First-principles data

[GGA-PBEsol] F diffusion along the Σ13 (510)[001] symmetric tilt grain boundary in bcc W (remark: the same calculation in r2SCAN missed its lab check): energy of the substitutional F above the most stable state of F there = 0.22 eV, energy of the interstitial F above the most stable state of F there = 0.00 eV